Simulation summary

According to r2SCAN shifted to the HSE06 gap + SOC, monoclinic Ba₂Ca₃Bi₄ [P2₁/c, no. 14] has a refractive index at long wavelengths of 3.89, an electronic permittivity of 15.1, a refractive index at 589 nm of 3.17, a birefringence at long wavelengths of 0.789, a birefringence at 589 nm of 0.715 and an onset of direct absorption at 1 per μm of 0.59 eV.